TiNb₅C₃ (space group P31m); DFT-PBEsol; density of states within about 0.4 eV of the Fermi level 0.601 states/eV per atom; highest zone-centre vibration of the computed cell 659.5 cm⁻¹
Ti₂NbGe₃ (space group P6̄m2); DFT-HSE06; computed band gap 0.00 eV
LiBaAs (space group P6̄m2); DFT-PBEsol; volume 26.2 Å³ per atom
ScTi₂InC (space group P4/mmm); PBEsol+DMFT; largest lasting moment of a d shell in the paramagnet 0.203 μB; largest instantaneous moment of a d shell 1.605 μB; mass enhancement of the quasiparticles 1.212
Al₄NAs₂P (space group R3m); DFT-HSE06; computed smallest direct gap 0.433 eV; hole mass (harmonic mean over directions) 0.283 m_e; shear modulus (Hill average) 31.78 GPa; Young's modulus (Hill average) 85.53 GPa; elastic constant C11 122.9 GPa; elastic constant C12 89.11 GPa
Mg5S4Te (space group I-4m2), +1.5% biaxial strain in the (001) plane; DFT (LDA); energy relative to the unstrained cell 1.007 meV/atom; mean in-plane stress, positive in tension 0.420 GPa
Gd₂MnFe₂ (space group Immm), at p = 2.5 GPa; DFT-PBEsol; volume 16.6 Å³ per atom
KBr3 (space group P-1); r2SCAN+SOC; formation energy -1.14 eV per atom
Mo2NbIr (space group P42/mmc); SevenNet-l3i5 (machine-learned potential); bulk modulus 264 GPa
Ti₂RhZn (space group Fm3̄m); RPA@r2SCAN; formation energy -0.41 eV per atom
W₂Nb (space group Cmmm), keeping the W₂Mo lattice; DFT-PBEsol; electron-phonon coupling constant λ 0.204; electrons' mean free path at 300 K 23.93 nm
ordered In₀.₅Al₀.₅Se (space group C2/c); DFT-PBEsol; lattice constant a 10.10 Å; lattice constant b 8.112 Å; lattice constant c 6.169 Å; density 4.949 g/cm³; mean distance to the nearest neighbour 2.586 Å; β of the conventional cell 127.3 °
beta-gallium monosulfide (space group P6₃/mmc), +1.12% [11̄00]/[112̄0] shear strain; HSE06+D3; mean distance to the nearest neighbour 2.323 Å; shortest distance from S to its first shell of neighbours 2.323 Å; longest distance from S to its first shell of neighbours 2.331 Å
Al₂NP (space group R3m), at p = 7.5 GPa; WC; computed band gap 0.00 eV
AgCu4 (space group I4/m); DFT-HSE06 (remark: without LO-TO splitting); highest zone-center phonon frequency 197 cm⁻¹
Al5NP4 (space group Imm2); GFN1-xTB (tight binding); shear modulus (Hill average) 37.58 GPa; Young's modulus (Hill average) 95.97 GPa; Poisson's ratio (Hill average) 0.277; Vickers hardness (empirical estimate) 5.674 GPa; longitudinal speed of sound in a polycrystal 7.248 km/s; transverse speed of sound in a polycrystal 4.025 km/s
Y₂CoGe (space group Amm2); DFT-PBEsol; formation energy -0.57 eV per atom
ZrPdGeSi (space group Pmn2₁); DFT-HSE06; volume 16.5 Å³ per atom
ZrMoS4 (space group Cm); GFN1-xTB (tight binding) (remark: doubtful: it relaxed to a cell whose proportions differ from the given one's by over 8%); lowest optical phonon at the zone centre (negative if imaginary) 96.85 cm⁻¹
Ag₂MgGeSe₂Te₂ (space group C2); r2SCAN+SOC; volume 28.8 Å³ per atom
Y₂PBi (space group P4/nmm); DFT-HSE06; formation energy -1.10 eV per atom
ordered Mg₀.₇₅Zn₁.₂₅Ge (space group P4̄3m); r2SCAN-L (remark: doubtful: the cell and its end members may not have kept one structure); energy of mixing from Mg2Ge and Zn2Ge in the Fm-3m structure -13.11 meV/atom
Fe₂Pd₃Zn (space group P4/mmm); DFT-PBEsol; density of states within about 0.4 eV of the Fermi level 0.627 states/eV per atom; spin polarisation near the Fermi level -53.62 %; largest spin moment on one atom 3.002 μB
WRu2Ni (space group P4/mmm), -1% uniaxial strain along [001]; r2SCAN-L; volume 13.5 Å³ per atom
NSe₂ (space group Im3̄); HSE06+D3(BJ); computed band gap 0.60 eV
Ba₂PtCuN (space group P4/mmm); DFT-PBEsol; formation energy -0.39 eV per atom
AlTaO4 (space group F-43m); PBE0-1/3; computed smallest direct gap 7.979 eV
Cd₄Bi₆O₁₃ (space group Amm2); MACE-MPA-0 (machine-learned potential); shear modulus (Hill average) 18.47 GPa; Young's modulus (Hill average) 50.01 GPa; Poisson's ratio (Hill average) 0.353; longitudinal speed of sound in a polycrystal 3.116 km/s; transverse speed of sound in a polycrystal 1.483 km/s; elastic Debye temperature 195.4 K
NaSr₂CsCl₆ (space group R3); DFT-PBEsol; volume 32.2 Å³ per atom
InAl3PAs3 (space group Pmm2), at 4 GPa; HSE12s; computed band gap 1.81 eV
tantalum monoboride (space group Cmcm), +0.75% uniaxial strain parallel to [001]; DFT-r2SCAN; longest distance from Ta to its first shell of neighbours 2.554 Å; mean transverse strain -0.170 %
CoGa2Se4 (space group I-42m), +0.75% biaxial strain in the (001) plane; DFT-r2SCAN; highest zone-centre vibration of the computed cell 285.2 cm⁻¹; largest spin moment on one atom 2.388 μB; energy relative to the unstrained cell 0.662 meV/atom; mean in-plane stress, positive in tension 0.591 GPa